First-principles data

Cu3ZnO4 (Cm); DFT (r2SCAN); calculated band gap: 0.10 eV
Mg$_4$O$_5$V (R$\bar{3}$m, rhombohedral); DFT (r2SCAN); largest atomic moment: 2.09 μB; magnetisation: 0.00 T; lead of parallel spins over the best other order: -368 meV per magnetic atom
Co2SiB (P21); DFT (r2SCAN); density: 6.97 g/cm³; energy above competing phases: 189 meV/atom; cohesive energy: 5.27 eV/atom; states at Fermi level: 0.15 per eV per atom
Pt$_5$Si$_2$ (I4/m, tetragonal); the learned potential PET-MAD, at its own relaxed structure and not DFT's; volume in a learned potential, at its own relaxed structure: 15.80 Å³ per atom; formation energy in a learned potential, at its own relaxed structures: -0.653 eV per atom; energy above rivals in a learned potential, at its own relaxed structures: 5 meV per atom
MnS$_4$Sc$_2$ (Imma, orthorhombic); DFT (r2SCAN); energy of formation: -1.78 eV/atom
Se$_2$Zr (Pmmn, orthorhombic); r2SCAN+rVV10; density: 5.11 g/cm³; cohesive energy: 5.24 eV/atom; vs measured: Se2Zr (P-3m1): density 5.47 g/cm³, cohesive energy 5.09 eV per atom (heats of formation)
MnPt (P4/mmm, tetragonal); DFT (r2SCAN); density: 14.13 g/cm³; energy above competing phases: -172 meV/atom; cohesive energy: 5.21 eV/atom; states at Fermi level: 0.09 per eV per atom
In$_5$S$_{12}$Y$_3$ (P2/c, monoclinic); DFT (r2SCAN); energy of formation: -1.26 eV/atom
Ag$_2$AlInO$_4$ (P$\bar{3}$m1, trigonal); r2SCANh; net moment: 0.00 μB/atom
FIn$_2$Li$_3$Se$_4$ (P$\bar{4}$2$_1$m, tetragonal); DFT (r2SCAN); energy of formation: -1.43 eV/atom
Ca2Nb3W3O18 (P-3m1); DFT (r2SCAN); bulk modulus: 84 GPa
TiMn2Rh (P4mm); DFT (r2SCAN); energy of formation: -0.42 eV/atom